Formula; Case; Functional; Remark; Isotropic ¹³⁹La hyperfine coupling a [MHz]; Axial ¹³⁹La hyperfine coupling b (A∥ = a + 2b) [MHz]
hexagonal La2O3; Al at the La position, charge +1, spin 1/2, about Cs symmetry, nucleus: La with 7 O at 2.32 to 2.67 Å, 2.67 Å from the atom with the most spin; HSE06; the isotropic part lacks core polarization; 1.77; 27.7